non-crystalline HfO₂ with an areal fluorine density of 6.7 atoms nm⁻², MoO2Cl2 adsorbed on a full inhibitor layer of butanethiol (bound by BuSH + F* → C4H9S* + HF; 4.2 per nm²), 1.19 nm² cell by transition-state theory on HSE06-D3(BJ)//r2SCAN+rVV10 (remark: not checked against measurements; one patch of a glass that a learned potential made; the slab has a lower form; with estimated vibrations) → Arrhenius parameter Ea of molecular desorption at 400 °C 1.11 eV, log10(k_des/s⁻¹) for molecular desorption at 250 °C 7.3, log10(k_des/s⁻¹) for molecular desorption at 400 °C 9.7, log10(k_des/s⁻¹) for molecular desorption at 550 °C 11.2